Calculated properties

At the hybrid DFT (HSE06) level, a C-site vacancy close to the SiO2/4H-SiC interface, model 3 with SiO2 on both polar faces (in 4H-SiC, 3.2 Å from interface 2 on the C face (000-1) facing SiO2, bonded to 4 Si) (remark: one site in one model; shallow levels aren't counted; includes a wider rearrangement of the stack; the carrier is trapped on other atoms nearby; involves a charge that breaks a bond of the interface's own) shows an equilibrium charge state for EF = E_VBM of 4H-SiC of 2 e and a q(EF = EC), 4H-SiC of -2 e.